| compound | space group | system | method | remark | magnetic moment [μB per atom] | observed |
|---|---|---|---|---|---|---|
| (11-20) NiCu surface | P-6m2, #187 | 4.9 Å thick film | DFT (PBEsol) | doubtful | 0.2 | - |
| V2CoNiGe2 | P-4m2, #115 | - | r2SCAN meta-GGA | - | 0.2 | - |
| (111) L12 VPt3 surface | - | 4.5 Å thick film | DFT-LDA | - | 0.0 | - |
| Mo3Ru3Co | R3m | (11-20) surface, 6.7 Å film | DFT (PBEsol) | - | 0.1 | - |
| (110) bcc elemental iron surface | - | 3.9 Å thick film | DFT-LDA | - | 2.4 | - |
| CrSn2 | - | thin (0001)-oriented layer, thickness ≈ 10 Å | DFT (PBEsol) | - | 1.0 | - |
| Fe2PtNi | Pmmm, #47 | - | DFT (PBEsol) | - | 1.6 | - |
| V4GaS8 | F-43m | - | DFT (PBEsol) | - | 0.4 | saturation moment per atom 0.062 μB |